According to DFT (r2SCAN), GaMg$_4$Ge$_3$ (Pmm2) has a N_4s(E$_F$) of Ga in states/(eV·Ga atom) of 0.077, a N_4p(E$_F$) of Ga in states/(eV·Ga atom) of 0.33, a N_4s(E$_F$) of Ge in states/(eV·Ge atom) of 0.062 and a N_4p(E$_F$) of Ge in states/(eV·Ge atom) of 0.35.
At the DFT (r2SCAN) level, Ta$_3$Si (Pnma) shows a N_5d(E$_F$) of Ta in states/(eV·Ta atom) of 0.44 and a N_3p(E$_F$) of Si in states/(eV·Si atom) of 0.052.
At the DFT (r2SCAN) level, GaMnTi$_2$ (P4/mmm) shows a N_3d(E$_F$) of Ti in states/(eV·Ti atom) of 0.45, a N_3d(E$_F$) of Mn in states/(eV·Mn atom) of 0.15, a N_4s(E$_F$) of Ga in states/(eV·Ga atom) of 0.004 and a N_4p(E$_F$) of Ga in states/(eV·Ga atom) of 0.042.
At the DFT (r2SCAN) level, MoMnCo2 (Fm-3m) shows a N_4d(E$_F$) of Mo in states/(eV·Mo atom) of 0.53, a N_3d(E$_F$) of Mn in states/(eV·Mn atom) of 0.22 and a N_3d(E$_F$) of Co in states/(eV·Co atom) of 0.16.